DFT results

Task: estimate the SevenNet-l3i5 (machine-learned potential) result for the monoclinic Mg3PdIn (100) surface (C2/m) (slab thickness = 10.2 Å).
Answer: surface energy γ 0.51 J/m^2

Q: What does HSE give for the monoclinic In3NAsSb (010) surface (Cm) (slab thickness = 4.1 Å)?
A: The computed smallest direct gap is 2.376 eV.

Task: estimate the HSE result for the orthorhombic MgHgS2 (100) surface (Pna2_1) (slab thickness = 3.5 Å).
Answer: electron affinity 3.33 eV

Q: What does GGA-PBEsol give for Fe on the Sn site (next to 3 S, 2 Se and 1 Te) in monoclinic Sn4S3Se2Te3 (Cm) (1-in-8 replacement)?
A: The density of electronic states g(E) within roughly 0.4 eV on either side of the Fermi level is 0.389 states/eV per atom, the spin polarization around the Fermi energy is -9.14 %, the total spin moment m_s of the cell is 0.599 Bohr magnetons and the highest spin magnetic moment among all atomic sites is 0.611 Bohr magnetons.